Calculated properties

Within rev-vdW-DF2, Cu5Te3 (space group No. 166) is found to have a mean atomic volume of 18.8 Å³ per atom.
Within HSE06, Tl3CdF5 (space group No. 129) is found to have a calculated direct band gap of 4.02 eV.
Within r²SCAN+rVV10, CaAs3 (space group P-1) is found to have a ΔE_f of -0.69 eV per atom.
Y4MgO4S3 (space group No. 166) was studied in r2SCAN, where its ΔE_f equals -3.21 eV per atom.
Within r2SCAN, Li2CoGe (space group No. 216) is found to have an abs(P(E_F)) of 15 %.
LuCoRuSn (space group No. 216) was studied in r2SCAN, where its highest magnetic moment on any atom equals 1.18 μ_B, its magnetic polarization J equals 0.00 T, its abs(P(E_F)) equals 0.0 % and its ferromagnetic stabilization energy relative to the lowest competing magnetic order equals -53 meV per magnetic atom.
Within r²SCAN+rVV10, Y(BH4)Br2 (space group No. 12) is found to have a ΔE_f of -0.91 eV per atom.
Within r²SCAN+U+rVV10, ZnFeOCl3 (space group P-4m2) is found to have a density of 3.13 g/cm3 and a decomposition energy ΔE_d (compound minus competing phases) of 42 meV per atom.
Sr3CoO5 (space group No. 147) was studied in r²SCAN+U, where its highest magnetic moment on any atom equals 2.96 μ_B, its magnetic polarization J equals 0.00 T and its ferromagnetic stabilization energy relative to the lowest competing magnetic order equals -7 meV per magnetic atom.
Within HSE06, LaAuS2 (space group R-3m) is found to have a calculated direct band gap of 3.57 eV.
Within r²SCAN+rVV10, Bi2ZnB2O7 (space group No. 113) is found to have a ΔE_f of -1.98 eV per atom.
LiBa3CoVO8 (space group No. 156) (ion: Li, by: vacancy, directions: 1) was studied in a learned potential (on structures that it relaxed and DFT didn't), where its diffusion barrier of lithium vacancies along the easiest route, computed with a machine-learning force field (MLFF) equals 2.91 eV.